Computed values

Within PBEsol, the neutral W vacancy (V_W) in LuWO4Cl (P-1) (28-atom cell) (remark: doubtful) is found to have a mean outward shift of the defect site's first shell of neighbours of -0.152 Å and a largest shift of a host atom of 2.422 Å.

Within HSE06, the (1 0 0) surface plane of Sn4GeSe5 (I4) (13.9 Å film) is found to have an ionization potential of 4.40 eV.

The neutral Pd vacancy (V_Pd) (site 1 of 5) in PtPd12Bi3 (P4/mmm) (32-atom cell, from the pure elements) was studied in PBEsol, where its formation energy equals 1.70 eV.

Mg5Rh6Sn (Cmmm) was studied in r2SCAN, where its volume equals 15.0 Å³ per atom.